{"compound": "orthorhombic hafnium(IV) oxide (HfO₂)", "space_group": "Pca2₁", "system": "H interstitial next to Y at the Hf position, charge +1, spin 1/2, about C1 symmetry, nucleus: O with 3 Hf at 2.08 to 2.18 Å and 1 Y at 3.06 Å, 2.72 Å from the atom with the most spin", "method": "DFT-HSE06", "remark": "the electron may be partly the host's own", "¹⁷O A_iso [MHz]": -7.79, "axial component of the ¹⁷O hyperfine tensor, (A∥ − A_iso)/2 [MHz]": -8.35, "oxygen-17 quadrupole coupling constant (QCC) [MHz]": 0.78, "electric field gradient asymmetry parameter": 0.70, "net spin within the atom's Voronoi cell [electrons]": 0.047, "spin-up minus spin-down s occupation in the atom's PAW sphere [electrons]": 0.001}
{"compound": "m-zirconium(IV) oxide", "system": "Se at the O position, charge +1, spin 1/2, on the O site with 3 Zr at a mean 2.09 Å, about C1 symmetry, nucleus: O with 4 Zr at 2.14 to 2.36 Å, 2.96 Å from the atom with the most spin", "method": "r2SCAN on HSE06 geometries", "remark": "this charge is never the stable one; in a test radical the isotropic part was over 25% off the all-electron value", "¹⁷O A_iso [MHz]": -10.1, "axial component of the ¹⁷O hyperfine tensor, (A∥ − A_iso)/2 [MHz]": -2.94}
{"compound": "ordered Hf₀.₅Zr₀.₅O₂", "space_group": "Pc", "system": "Y at the Zr position next to Sc at the Hf position, polar orthorhombic phase, Hf and Zr in alternate (001) planes, charge -1, spin 1/2, about C1 symmetry, nucleus: O with 1 Hf at 2.04 Å, 1 Sc at 2.16 Å and 1 Zr at 2.16 Å, 2.73 Å from the atom with the most spin", "method": "DFT-HSE06", "remark": "this charge is never the stable one", "¹⁷O A_iso [MHz]": -7.66, "axial component of the ¹⁷O hyperfine tensor, (A∥ − A_iso)/2 [MHz]": -7.39, "net spin within the atom's Voronoi cell [electrons]": 0.041, "spin-up minus spin-down s occupation in the atom's PAW sphere [electrons]": 0.001, "p-projected spin magnetization within the atom's PAW sphere [electrons]": 0.038}
{"compound": "theta-aluminum(III) oxide", "space_group": "C2/m", "system": "Al-site vacancy next to Hf at the Al position, charge 0, spin 1, on the Al site with 4 O at a mean 1.77 Å and the Al site with 4 O at a mean 1.77 Å, about Cs symmetry, nucleus: O with 3 Al at 1.76 to 1.88 Å, 2.67 Å from the atom with the most spin, mean of 2 alike", "method": "DFT-HSE06", "remark": "the ground state is unsure", "¹⁷O A_iso [MHz]": -0.88, "axial component of the ¹⁷O hyperfine tensor, (A∥ − A_iso)/2 [MHz]": -2.14, "oxygen-17 quadrupole coupling constant (QCC) [MHz]": 2.76, "electric field gradient asymmetry parameter": 0.18, "net spin within the atom's Voronoi cell [electrons]": 0.021, "p-projected spin magnetization within the atom's PAW sphere [electrons]": 0.019}
{"compound": "magnesium monoxide (MgO)", "system": "O-site vacancy next to B at the Mg position, charge +2, spin 1/2, about Cs symmetry, nucleus: O with 6 Mg at 2.05 to 2.12 Å, 2.1 Å from the atom with the most spin, mean of 2 alike", "method": "r2SCAN on HSE06 geometries", "remark": "in a test radical the isotropic part was over 25% off the all-electron value", "¹⁷O A_iso [MHz]": -21.7, "axial component of the ¹⁷O hyperfine tensor, (A∥ − A_iso)/2 [MHz]": -3.91}
{"compound": "alpha-quartz SiO2", "space_group": "P3221", "system": "Hf on Si's site next to Sn on Si's site, charge +1, spin 1/2, about C1 symmetry, nucleus: O with 1 Si at 1.62 Å and 1 Hf at 1.92 Å, 2.56 Å from the atom with the most spin", "method": "PBEsol on HSE06 geometries", "¹⁷O A_iso [MHz]": -13.6, "axial component of the ¹⁷O hyperfine tensor, (A∥ − A_iso)/2 [MHz]": -14.7, "oxygen-17 quadrupole coupling constant (QCC) [MHz]": -2.31, "net spin within the atom's Voronoi cell [electrons]": 0.091}
{"compound": "tetragonal zirconium(IV) silicate (ZrSiO₄)", "space_group": "I4₁/amd", "system": "La at the Zr position next to La at the Zr position, charge -1, spin 1/2, about Cs symmetry, nucleus: O with 1 Si at 1.60 Å and 2 La at 2.32 to 2.38 Å, 2.9 Å from the atom with the most spin", "method": "DFT-HSE06", "¹⁷O A_iso [MHz]": -11.5, "axial component of the ¹⁷O hyperfine tensor, (A∥ − A_iso)/2 [MHz]": -19.6, "oxygen-17 quadrupole coupling constant (QCC) [MHz]": 2.52, "electric field gradient asymmetry parameter": 0.60, "net spin within the atom's Voronoi cell [electrons]": 0.118, "spin-up minus spin-down s occupation in the atom's PAW sphere [electrons]": 0.002}
{"compound": "tetragonal germanium(IV) oxide", "system": "Fe at the Ge position, charge +1, spin 3/2, about D2h symmetry, nucleus: O with 1 Fe at 1.88 Å and 2 Ge at 1.91 Å, 1.88 Å from the atom with the most spin, mean of 2 alike", "method": "PBEsol on HSE06 geometries", "remark": "not a gapped ground state in this method", "¹⁷O A_iso [MHz]": -0.58, "axial component of the ¹⁷O hyperfine tensor, (A∥ − A_iso)/2 [MHz]": 2.65, "oxygen-17 quadrupole coupling constant (QCC) [MHz]": 7.65, "net spin within the atom's Voronoi cell [electrons]": 0.049}